Computed values

| Crystal | Case | Functional | Remark | Transition level above valence band of 4H-SiC (-1/-2) [eV] | Transition level below conduction band of 4H-SiC (-1/-2) [eV] | Transition level above valence band of amorphous SiO2 (-1/-2) [eV] | Transition level below conduction band of amorphous SiO2 (-1/-2) [eV] |
|---|---|---|---|---|---|---|---|
| C on Si's site near the interface of nitrided SiO2 on the polar faces of 4H-SiC | 0.9 Å into the amorphous SiO2 from interface 2, the C face, (000-1), of 4H-SiC against nitrided SiO2, at a site bonded to 1 C + 3 O | HSE06 | one site in one model; a metastable level; includes a wider rearrangement of the stack; its depth differs with its charge; this method missed its lab check | 2.49 | 0.65 | 4.76 | 2.71 |